Calculated properties

Formula	Symmetry	System	Functional	Remark	Result
gaseous TaCl3(NMe2)⁻	-	singlet, anion of: trichloro(dimethylamido)tantalum	ωB97X-D3(BJ)	a ground state's spin is unsure	zero-point energy 2.302 eV
gas-phase electron-impact dissociative ionization HfCl(NH$_3$) + e⁻ → NH$_3$⁺ + HfCl + 2e⁻	-	-	r²SCAN-D4//ωB97X-D3(BJ)	not checked against measurements	thermochemical threshold energy at 0 K 11.12 eV
amorphous In-Ga oxide (In:Ga = 1:1)	-	O atom (of a hydroxyl; neighbours In at 2.13 Å (which has 5 O), In at 2.26 Å (6 O), In at 2.56 Å (6 O); H at 0.979 Å; 0.98 Å from the defect) at interstitial H (charge -1; as a hydroxyl; nearest metals In at 2.7 Å, In at 2.7 Å, Ga at 2.9 Å, In at 3.0 Å and In at 3.0 Å)	LAK on r²SCAN geometries	such values missed their lab check; a learned potential made the glass; metals trap two of the electrons, and in HSE06 such forms are almost never as stable as charge +1	quadrupole coupling C_Q of ¹⁷O -5.58 MHz; field-gradient asymmetry η 0.42
gaseous InMe2(OAc)⁺	-	doublet, cation of: (acetato)dimethylindium	ωB97X-D3(BJ)	-	highest Hirshfeld spin population on one methyl ligand 0.75; Hirshfeld spin population on the acetato ligand 0.02
bare α-Al2O3(0001)	-	surface Al atom (bonded to 3 O, and to O of the adsorbate; 0.3 Å above the adsorbate-free surface's top heavy atom; one of 2 alike) beside intact adsorbed CoCp(CO)2, coverage 0.73 per nm²	r²SCAN+rVV10	-	shortest bond length Al-O 1.70 Å; longest bond length Al-O 1.71 Å; bond length Al-O (to the adsorbate) 2.01 Å
a single Rh adatom at an A step (with a square microfacet), with Mg in every second site of its edge, of Rh(111)	-	-	transition-state theory on r²SCAN+rVV10 with PBEsol's prefactor	this method missed its lab check on barriers; the adatom is metastable, as it's lower once it enters or rearranges the surface; the program warned about an electronic state; the slab's magnetism may be an artefact; the added element's arrangement is assumed	rate per path of descending the step by a hop (25 °C) 3.3e-07 s⁻¹; rate per path of descending the step by a hop (100 °C) 0.0021 s⁻¹; rate per path of descending the step by a hop (250 °C) 45 s⁻¹; rate per path of descending the step by a hop (400 °C) 11000 s⁻¹
aqueous conversion of [Cu(C4H2O4)(H2O)3] (square pyramidal, doublet, ligand bound by 2 carboxyl O) to [Cu(C4H2O4)(H2O)5] (octahedral, doublet, ligand bound by 1 carboxyl O)	-	balanced by liquid water; ligand, in any protonation state: maleate	LC-ωPBE-D3(BJ)/SMD//B3LYP-D4 with no outer waters	not checked against measurements	standard Gibbs energy change at 25 °C 29.9 kJ/mol
a-SiO$_2$ with OH coverage of 4.1 nm⁻²	-	O atom (in a molecule with no bond to the surface; bonded to C; one of 6 alike) of intact adsorbed W(CO)6, coverage 0.69 per nm²	r²SCAN ΔSCF on r²SCAN+rVV10 geometries	its lab check passed, but had no case like this; one small patch, and a learned potential made the glass; the surface is metastable, as it has a lower form	core-level O 1s binding energy (from the vacuum level of the adsorbate-free surface, calibrated to one measured line) 539.13 eV; core-level O 1s binding-energy shift (relative to the substrate's own line) 0.92 eV; initial-state part of the O 1s shift (relative to the substrate's own line) 1.73 eV; final-state (screening) part of the O 1s shift (relative to the substrate's own line) -0.81 eV
disilicon dinitride oxide	Cmc2$_1$	complex formed by a vacancy on the nitrogen sublattice and a hydrogen interstitial, charge -1, spin 1/2, about C1 symmetry, nucleus: N with 3 Si at 1.71 to 1.78 Å, 3.21 Å from the atom with the most spin	HSE	this charge is never the stable one	net p spin on the atom (in its PAW sphere) 0.025 electrons
gaseous Pt(O2CH)⁻	-	singlet, rearranged, anion of: (formato)platinum	ωB97M-V//ωB97X-D3(BJ)	-	electronic energy of the triplet relative to the singlet 0.40 eV
F at an interstitial site in amorphous In-Ga-Zn oxide (In:Ga:Zn = 3:1:1 at. ratio)	-	at a site where it rests at charge -1 as a fluoride ion, with F bonded to In at 2.23 Å, In at 2.24 Å, Fermi level at the conduction band minimum, against ½F2	DD-PBE0	a learned potential made the glass; not checked against measurements; one site in one model	formation energy (charge -1) -2.98 eV
a shorted capacitor of wurtzite AlN (0001) between Co(0001) electrodes	-	8 cation planes thick, hcp Co strained to fit the film, abrupt single-domain model	LDA on r²SCAN+rVV10 geometries	the same calculation in r2SCAN+rVV10 missed its lab check; an electrode reconstructed; includes any change in the interface's bonding	change in the electron barrier on polarization switching (pointing away from the electrode minus toward it) -0.08 eV
S at the fcc Cu Σ9 (221)[1$\bar{1}$0] symmetric tilt GB	-	substituting for Cu 3.4 Å from the boundary plane, one solute atom per 0.77 nm²	r²SCAN	this method missed its lab check	segregation energy from a substitutional site in bulk Cu (negative if bound) 0.00 eV
monoclinic As2Se3	P21/c	Al on As's site, on the 4e site with 3 Se neighbours at a mean 2.42 Å	DD-RSH-CAM	a further charge may be stable; a charge may not be stable	highest stable charge 0.00 e
pristine Ru(0001)	-	reaction [C6H15O3Si]* + Hf(MeCp)2Me(OMe) → Me* + [C6H15O3Si]Hf(MeCp)2(OMe)* (Hf(MeCp)2Me(OMe) = methoxo(methyl)bis(methylcyclopentadienyl)hafnium) at a full inhibitor layer of trimethoxy(propyl)silane (bound by Si(nPr)(OMe)3 → SiC6H15O3* + ½ H2; 1.9 per nm²), 1.57 nm² cell, gas at 10 Pa	transition-state theory on optB88-vdW//r²SCAN+rVV10	not checked against measurements; the product can fall back, so it assumes a further step that takes 1 s; with estimated vibrations	log10 of the net rate per site in s⁻¹, ignoring competing reactions (150 °C) -17.4; log10 of the net rate per site in s⁻¹, ignoring competing reactions (250 °C) -16.6; log10 of the net rate per site in s⁻¹, ignoring competing reactions (350 °C) -16.8
monoclinic ZrO2	P21/c	vacancy of O next to a vacancy of Zr, charge -2, on the O site with 3 Zr at 2.05 to 2.16 Å, atom: O with 2 Zr at 1.94 to 2.02 Å, 2.1 Å from the defect	HSE06 ΔSCF on r²SCAN geometries	such values missed their lab check	core-level O 1s binding-energy shift (relative to the same site in the perfect crystal) -1.28 eV; core-level O 1s binding-energy shift (relative to the mean over O's sites in the perfect crystal) -1.53 eV
exchange reaction SiCl$_4$(g) + Si$_2$H$_6$(g) → SiHCl$_3$(g) + SiH$_3$SiH$_2$Cl(g)	-	-	ωB97X-D3(BJ)	-	reaction entropy at 298 K and 1 bar 30.5 J/(mol K); zero-point contribution to the reaction enthalpy 3.6 kJ/mol
silicon	-	substitutional tantalum, charge 0, spin 1/2, about D2d symmetry, nucleus: Si with 4 Si at 2.36 Å, 8.04 Å from the atom with the most spin, mean of 8 alike	HSE	the isotropic part lacks core polarization	isotropic ²⁹Si hyperfine coupling a -1.26 MHz; axial ²⁹Si hyperfine coupling b (A∥ = a + 2b) -0.05 MHz
a-Si$_3$N$_4$ with an areal density of 4.3 per nm² for NH$_2$ and 4.3 per nm² for NH	-	reaction [C4H7O2]* + Mo(CO)6 → [C4H7O2]Mo(CO)5* + CO at a full inhibitor layer of butanoic acid (bound by nPrCOOH + NH2* → C4H7O2* + NH3; 4.3 per nm²), less one molecule per cell,, 1.16 nm² cell, gas at 10 Pa	transition-state theory on optB88-vdW//r²SCAN+rVV10	not checked against measurements; its edge-sharing tetrahedra may be unusually reactive; one patch of a glass that a learned potential made; the slab has a lower form; with estimated vibrations	Arrhenius activation energy of the reaction from the adsorbed state (250 °C) 1.31 eV; log10 of the rate constant of the reaction from the adsorbed state in s⁻¹ (250 °C) -0.3; log10 of the reverse rate constant in s⁻¹ (250 °C) 8.9; log10 of the reaction probability per collision (250 °C) -10.0
Si2Cl6 adsorbed on Si-terminated tetragonal MoSi2(112)	-	-	optB88-vdW//rev-vdW-DF2	the same calculation in rev-vdW-DF2 missed its lab check	adsorption energy (negative if bound) -0.73 eV; formation energy (against HCl(g), SiH4(g) and H2(g)) -5.65 eV
germanium	-	substitutional nitrogen, charge -1, no free-carrier scattering	HSE06 (partly with r²SCAN force constants) + T-matrix and Boltzmann transport	the same calculation in r2SCAN missed its lab check on dopants that give free carriers; from a small supercell, whose images affect the defect strongly; the force constants are rough	threshold defect concentration (lowering the lattice thermal conductivity at 300 K by 10%) 2e+19 cm⁻³; threshold defect concentration (lowering the lattice thermal conductivity at 300 K by 50%) 2.6e+20 cm⁻³
MoH_ads → Mo_ads + H_ads on the (111) surface of molybdenum	-	-	RPBE//rev-vdW-DF2	this method puts whole depositions too far uphill	reaction energy (each species adsorbed separately) 0.08 eV
H/Si$_{0.5}$Ge$_{0.5}$(100)-(2×1) with two H per dimer, one on each atom	-	surface Ge atom (bonded to H and 2 Si, and to F of the adsorbate; level with the adsorbate-free surface's top heavy atom) beside reacted XeF2 (split into Xe (with no bond to the surface), F (on Si) and F (on Ge)), coverage 0.82 per nm²	r²SCAN on r²SCAN+rVV10 geometries	one random arrangement of the alloy; other products may be lower	Bader charge of Ge (ground state) 0.68 e; Bader charge of Ge (with the core hole, counting its charge) 0.34 e
elementary step CH$_3$N* → CH$_3$* + N* on the Si-terminated (011) surface of MnP-type RhSi (axes b < a < c)	-	-	RPBE//rev-vdW-DF2	not checked against measurements	reaction energy (each species adsorbed separately) -0.11 eV